Computed values

Task: estimate the HSE06 result for Fe on Ga's site next to interstitial F in wurtzite GaN (space group P63mc) (charge -1, spin 5/2, about Cs symmetry, nucleus: Ga with 4 N at 1.94 to 1.96 Å, 3.2 Å from the atom with the most spin, mean of 3 alike) (remark: the isotropic part lacks core polarization).
Answer: principal ⁶⁹Ga hyperfine value (smallest in size) 5.50 MHz, principal ⁶⁹Ga hyperfine value (middle in size) 6.23 MHz and principal ⁶⁹Ga hyperfine value (largest in size) 8.57 MHz